First-principles data

Co2 Fe3 Mn2, (110) slab, ~11 Å thick, indexed on the ordered crystal's axes, outermost Co replaced by Ni by HSE06 hybrid DFT => density of states within about 0.2 eV of the Fermi energy 0.279 states/eV per atom, near-EF spin polarization -1.92 %, largest atomic spin magnetic moment 3.769 Bohr magnetons
In3 Se1 [#166], iodine-for-selenium substitution, 1 out of 7 by r²SCAN-L => density of states within about 0.4 eV of the Fermi energy 0.390 states/eV per atom
V5Si [Cmmm], (100) surface, 6.1 Å film by HSE06 hybrid DFT => computed bandgap 0.00 eV
Ti12C3ON2 [Cmm2] by DFT (PBEsol) => incompressibility 205 GPa
Ag3 Au2, (0001) slab, roughly 12 Å in thickness, a {111} face of the cubic parent, outermost silver substituted with lithium by r2SCAN meta-GGA => density of states within about 0.2 eV of the Fermi energy 0.350 states/eV per atom
ordered Ga0.2Al0.8P0.2As0.8 [#8] by PET-OMAD-S (machine-learned potential) (remark: without LO-TO splitting) => highest Γ-point phonon frequency 410 1/cm
AcTlI, neutral I vacancy in a sheet, 24-atom cell by HISS (remark: doubtful) => E_vac − E_CBM 3.37 eV
ordered BiInTe2.5S0.5 [#6] by DFT-LDA => ΔH_mix relative to BiInS3 (R3m) and BiInTe3 (R3m) 11.93 meV atom⁻¹
Al3 Cu1 Fe2 [#123] by DFT (PBEsol) => lattice parameter a 2.907 Å, length of lattice vector c 8.514 Å, ρ_calc 5.912 g/cc, mean nearest-neighbour (NN) spacing 2.462 Å, avg. distance from Al to its 14 NNs 2.664 Å
Ge11 Si1 [#5], arsenic-for-germanium substitution (site 4 of 8), 1 out of 33 by r2SCAN meta-GGA => lattice parameter a 5.676 Å, b-axis length 17.01 Å, length of lattice vector c 5.677 Å, average of the 4 shortest interatomic distances from the doping site 2.508 Å, ΔV_atom/V_atom 1.292 %
Ni1 Rh1 Zn2(110) surface [#225], film thickness 8.2 Å by DFT (PBEsol) => specific surface energy 1.88 J m⁻²
S6 Se4 Sn3 Ti2 [#2], nitrogen-for-sulfur substitution (next to 1 Ti), 1 out of 12 by rVV10 => substitutional energy 1.95 eV